When GaAlN2 (R-3m) is calculated with PBEsol, the static dielectric constant κ is 30.1. When LT-TiPtGe is calculated with PBE, the static dielectric constant κ is 24.9. When rosiaite-type lead metaantimonate (+2.4% equibiaxial strain in (10-10)) is calculated with PBEsol, the static dielectric constant κ is 21.2. We ran PBE on AlGa3O6 (R3) (+3% equibiaxial strain in (0001)) and found that its static dielectric constant κ is 17.4. When Al2AsSb (P-4m2) is calculated with PBEsol (remark: doubtful), the static dielectric constant κ is 13.0. When MgZnO2 (P3m1) (ε_biax = +2.4% in the (0001) plane, all other strains zero) is calculated with PBE, the static dielectric constant κ is 8.7. When γ-potassium nitrate is calculated with PBE, the static dielectric constant κ is 4.9. Experiment gives KNO3 (Pnma) a static permittivity of 5 (293 K). We ran PBE+D3(BJ) on w-boron nitride (P63mc) (-0.75% equibiaxial strain in (0001)) and found that its static dielectric constant κ is 6.7. When unstrained BN (phase not stated) is measured, the static permittivity is 7.1. We ran r2SCAN on ZrSiC2 (R3m) and found that its static dielectric constant κ is 18.3. When Na3PS4 (P-421c) (at 6 GPa) is calculated with LDA, the static dielectric constant κ is 8.1. We ran r2SCAN on Ca2H3AsO6 (P-62m) and found that its static dielectric constant κ is 26.9. When CaPbO2 (Pmma) is calculated with PBEsol, the static dielectric constant κ is 50.1. When ZrTiCo2Bi2 (P-4m2) (on the lattice of ZrTiCo2Sb2) is calculated with PBEsol (remark: doubtful), the static dielectric constant κ is 29.6. When rock-salt sodium bromide (uniaxially strained by +2% along [001]) is calculated with PBEsol+D3(BJ), the static dielectric constant κ is 6.0. As measured, unstrained NaBr (Fm-3m) has a static permittivity of 5.99 (bulk). When HfSi5N8 (R-3m) (in the GeSi5N8 lattice) is calculated with PBEsol, the static dielectric constant κ is 20.1. When SnSiO4 (Cmmm) (+0.75% equibiaxial strain in (001)) is calculated with PBEsol, the static dielectric constant κ is 13.0.